Computed values

According to PBEsol, Ni3CoCaO8 [R-3m, #166] has a heat of formation of -1.27 eV atom⁻¹.

According to LAK, SnPt6Ta [P4/mmm, #123] (remark: doubtful: it includes the strain energy of another functional's geometry) has a heat of formation of -0.50 eV atom⁻¹.

According to LDA, VTaMo2Se8 [Pmm2, #25] (remark: doubtful: it includes the strain energy of another functional's geometry) has a heat of formation of -0.71 eV atom⁻¹.

At the vdW-DF-cx level, Sn2AgAu8 [C2/m, #12] (remark: doubtful: it includes the strain energy of another functional's geometry) shows a heat of formation of -0.03 eV atom⁻¹.

At the HSE06 level, InZrSc2 [P4/mmm, #123] shows a heat of formation of -0.30 eV atom⁻¹.

At the HSE06 level, YScZn6 [P4/mmm] (remark: doubtful: it includes the strain energy of another functional's geometry) shows a heat of formation of -0.22 eV atom⁻¹.

According to SCAN, Sc5Ni [C2/m] (remark: doubtful: it includes the strain energy of another functional's geometry) has a heat of formation of -0.15 eV atom⁻¹.

At the HSE06 level, BiSnSrBaO6 [F-43m, #216] (remark: doubtful: it includes the strain energy of another functional's geometry) shows a heat of formation of -1.98 eV atom⁻¹.

According to r2SCAN, Au6MnHf [C2/m, #12] has a heat of formation of -0.34 eV atom⁻¹.

At the MACE-MPA-0 (machine-learned potential) level, Cu2HgPbSe2Te2 [C2] shows a heat of formation of -0.17 eV atom⁻¹.

According to TM, In5Ag [Cmmm, #65] (remark: doubtful: it includes the strain energy of another functional's geometry) has a heat of formation of 0.03 eV atom⁻¹.

According to RPA@r²SCAN, W2Ti2C3 [R3m, #160] (remark: doubtful: it includes the strain energy of another functional's geometry) has a heat of formation of -0.39 eV atom⁻¹.

According to HSE06, Sr4Mg4SnSb3 [Pm] (remark: doubtful: it includes the strain energy of another functional's geometry) has a heat of formation of -0.72 eV atom⁻¹.

According to PBEsol, Os4Si3Ge3 [C222] has a heat of formation of -0.27 eV atom⁻¹.

According to LAK, TiCaSeO6 [P-31c, #163] (remark: doubtful: it includes the strain energy of another functional's geometry) has a heat of formation of -2.28 eV atom⁻¹.

At the TM level, CdBeSiO4 [I-4, #82] shows a heat of formation of -2.38 eV atom⁻¹.